Task: estimate the PBE result for orthorhombic NbVW2Ge4Si4 in Pmma (2/2 SL).
Answer: mean distance from Nb to its 10 nearest neighbours 2.704 Å

Task: estimate the r2SCAN result for monoclinic NbWGeSi3 in Cm.
Answer: mean distance from Nb to its 10 nearest neighbours 2.697 Å